When AcBr3 (No. 176) is calculated with r²SCAN, the magnetization M is 0.0 μ_B/atom.